First-principles data

Formula; Symmetry; Case; Method; Remark; Result
rock-salt lead monoselenide; -; neutral Ar(i) defect, Pb-rich limit, 32-atom supercell; vdW-DF3-opt1; doubtful: it includes the strain energy of another functional's geometry; formation energy 2.53 eV
ruthenium monosulfide (RuS); No. 129; 2D sheet, layer count 1; r2SCAN+D3(BJ); -; formation energy -0.36 eV per atom
HfSn4S6Se4; No. 156; neutral V(S) defect (site 4 of 6), calculated in a cell of 45 atoms; HSE06+D3(BJ); -; "theoretical widest gap near the Fermi level 1.026 eV; theoretical gap between filled and empty levels 1.026 eV"
CsAuS; No. 63; (100) face, 10.4 Å thick; LDA; -; surface energy 0.22 J/m²
infinite-layer SrCuO2; No. 123; Sb(Cu) defect, 12.5% Sb doping; r²SCAN; -; density of states within about 0.4 eV of the Fermi level 0.171 states/eV per atom
CeCu2Si2; -; (100)-oriented film, thickness ≈ 8 Å, Y substituted for the outermost Ce; PBEsol; -; work function 4.27 eV
Cd6SSe2Te3; Cm; -; HSE06; -; "theoretical widest gap near the Fermi level 1.189 eV; theoretical gap between filled and empty levels 1.189 eV"
Sr2In3; No. 43; (100) face, 5.6 Å thick; HSE06; doubtful: it includes the strain energy of another functional's geometry; surface energy 0.64 J/m²
Ti2TaNbC4; No. 47; neutral V(Ti) defect, calculated in a cell of 32 atoms; PBEsol; -; density of states within about 0.4 eV of the Fermi level 0.275 states/eV per atom
delafossite YCuO2; R-3m; Pb substituting for Y, 1 in 7; r²SCAN; -; substitution energy 7.48 eV
potassium metaniobate (KNbO3); No. 221; -; LDA; -; theoretical band gap 1.51 eV
Na3Sr3Sb2Bi; No. 189; -; MS1; doubtful: it includes the strain energy of another functional's geometry; formation energy -0.84 eV per atom
Y2NiSi2; C2/m; (010) surface, 8.3 Å film; PBEsol; -; work function 3.66 eV
Fe6BSi2; P31m; -; r2SCAN+rVV10; -; "density of states within about 0.4 eV of the Fermi level 0.419 states/eV per atom; spin polarisation near the Fermi level -52.74 %; largest spin moment on one atom 2.476 μB"
RhNiP; No. 129; -; PBEsol+DMFT; -; "largest lasting moment of a d shell in the paramagnet 0.023 μB; largest instantaneous moment of a d shell 1.188 μB; mass enhancement of the quasiparticles 1.146"
PtCu4Ga; P-3m1; (11-20) surface, 6.2 Å film; r²SCAN; -; theoretical band gap 0.00 eV